r²SCAN run on cubic V4ZnS8(210) surface in F-43m finished: surface energy = 0.56 J/m2
r2SCAN+rVV10 run on cubic AlOsMnTi(311) surface in F-43m finished: surface energy = 2.68 J/m2
r²SCAN run on tetragonal barium carbide(001) surface in I4/mmm finished: surface energy = 0.38 J/m2
r²SCAN run on cubic Ni3CoSi8(111) surface in Pm-3m, treated as non-magnetic finished: surface energy = 1.30 J/m2
r²SCAN run on Be4Ni3Al5O16 in P1, (103) surface (remark: may be polar) finished: surface energy = 2.02 J/m2
r²SCAN run on cubic Ni2TiMg(110) surface in Fm-3m, treated as non-magnetic finished: surface energy = 1.65 J/m2
r²SCAN run on orthorhombic CoMn6Ge(100) surface in Amm2 finished: surface energy = 1.58 J/m2
r²SCAN run on trigonal ZnAu(21-30) surface in P31m finished: surface energy = 0.92 J/m2
r²SCAN run on hexagonal FeMn3NbHf(11-20) surface in P63mc finished: surface energy = 2.27 J/m2
r2SCAN+rVV10 run on HgAsO3 in P-31m, (20-21) surface (remark: perhaps lowered by a distortion) finished: surface energy = 0.71 J/m2
r²SCAN run on tetragonal pentavanadium trisilicide(301) surface in I4/mcm finished: surface energy = 2.73 J/m2
r2SCAN+rVV10 run on trigonal Li2PdO6H6(10-11) surface in P-3 finished: surface energy = 0.51 J/m2